DFT results

La2OSe2 (space group Cmcm, no. 63) / DFT-r2SCAN / median energy of the optical transitions 5.676 eV
copper(II) orthovanadate (Cu3V2O8) (space group P2_1/c, no. 14) / r²SCAN+rVV10 (remark: not the ground state) / largest spin moment on one atom 0.678 μB
Zn3AsPO8 (space group P1, no. 1) / r²SCAN+D3(BJ) / formation energy -1.84 eV/atom
Fe-Pt-Ni compound FePt4Ni4 (space group I4/mmm, no. 139) / MACE-MPA-0 (machine-learned potential) / lowest optical phonon at the zone centre (negative if imaginary) 86.93 cm⁻¹
Y-Co-Ag compound Y4CoAg (space group C2/c, no. 15), (010) surface, 12.1 Å thin film / DFT-PBEsol / mean distance to the nearest neighbour 2.801 Å / distance between the film's outermost nuclei 10.17 Å / shortest distance between two atoms 2.642 Å
Y-Ti-Pd compound Y2TiPd9 (space group P4/mmm, no. 123), neutral Pd monovacancy (site 4 of 4), 24-atom simulation cell, with respect to the elemental phases / DFT-HSE06 (remark: doubtful: it includes the strain energy of another functional's geometry) / formation energy 2.03 eV
GaAl4AsSb4 (space group Imm2, no. 44), (100) surface, 8.6 Å thin film / vdW-DF3-opt2 (remark: doubtful: it includes the strain energy of another functional's geometry) / surface energy 0.68 J/m2
titanium ruthenium arsenide (Ti5Ru6As), slab cut parallel to the (001) plane, approximately 13 Å thick, indexed in the ordered unit cell, with Mn on the outermost Ti sites / DFT-HSE06 / magnetic moment 0.75 μB/atom
Mo-Mn-Ga compound MoMn2Ga (space group P4/mmm, no. 123), (110) surface, 8.4 Å thin film / WC (remark: doubtful) / density of states within about 0.2 eV of the Fermi level 1.274 states/eV per atom / spin polarisation near the Fermi level 4.43 % / largest spin moment on one atom 2.908 μB
HgZn2S2Se (space group R3m, no. 160), (11-20) surface, 9.8 Å thin film / DFT-PBEsol / ionization potential 5.49 eV
Ru-Ir compound Ru5Ir (space group P-62m, no. 189), (10-10) surface, 4.0 Å thin film / SCAN+rVV10 (remark: doubtful) / density of states within about 0.2 eV of the Fermi level 1.434 states/eV per atom
ScZr2Au6 (space group C2/m), neutral Zr-on-Au antisite (next to 5 Au, 1 Sc and 4 Zr), 27-atom cell, from the pure elements / BEEF-vdW (remark: doubtful: it includes the strain energy of another functional's geometry) / formation energy 1.51 eV
niobium tin platinum sulfide (NbSnPt2S8) (space group C2/m, no. 12), neutral Sn antisite on the Pt site, supercell of 24 atoms / r²SCAN+rVV10 / mean outward shift of the defect site's first shell of neighbours 0.151 Å / largest shift of a host atom 0.158 Å
TiSiO4 (space group P-421m), (100) surface, 6.6 Å film / HSE12 / computed smallest direct gap 4.577 eV
platinum palladium sulfide (PtPdS4) (space group C2/m, no. 12) / HSE06+D3(BJ) / computed band gap 0.00 eV
ZrW2MoSe3S5 (space group Pm, no. 6) / HSE06+D3(BJ) (remark: doubtful: it includes the strain energy of another functional's geometry) / energy of mixing from ZrW2MoS8 and ZrW2MoSe8 in the Pmm2 structure 8.989 meV/atom
TaV5C4 (space group C2/m), (100) surface, 6.1 Å film / WC / density of states within about 0.2 eV of the Fermi level 1.038 states/eV per atom
Ca-Ag-Zn compound Ca5Ag4Zn (space group P4/mmm, no. 123), (101) surface, 10.7 Å thin film / DFT-r2SCAN / mean distance to the nearest neighbour 3.116 Å / distance between the film's outermost nuclei 10.21 Å / shortest distance between two atoms 3.013 Å
platinum antimonide (Pt8Sb) (space group I4/mmm, no. 139), neutral Pt monovacancy (next to 10 Pt and 2 Sb), supercell of 27 atoms / DFT-r2SCAN / mean outward shift of the defect site's first shell of neighbours -0.065 Å / largest shift of a host atom 0.115 Å
hafnium tantalum silicide (HfTaSi) (space group P4/nmm, no. 129), (100) surface, 5.7 Å thin film / HISS (remark: doubtful: it includes the strain energy of another functional's geometry) / surface energy 2.78 J/m2
scandium indium gallium nitride (Sc3In3Ga2N8) (space group C2/m, no. 12), neutral Ga antisite on the In site (site 1 of 2), 48-atom simulation cell, with respect to the elemental phases / r²SCAN+D3(BJ)-ATM / formation energy -0.52 eV
Pd9Au2Zn (space group P4/mmm), Cu substituting for Pd (site 1 of 4), 1 in 18 / DFT-r2SCAN / lattice constant a 3.954 Å / lattice constant c 11.55 Å / mean distance from the doped site to its 12 nearest neighbours 2.688 Å / change in volume per atom -0.913 %
Cu-Al compound Cu7Al3 (space group C2/m, no. 12), (100) surface, 12.8 Å thin film / DFT-r2SCAN / work function 4.29 eV
Cu2HgGeS3Se (space group Cm, no. 8), (010) surface, 7.8 Å thin film / r²SCAN+SOC (remark: doubtful: it includes the strain energy of another functional's geometry) / surface energy 0.47 J/m2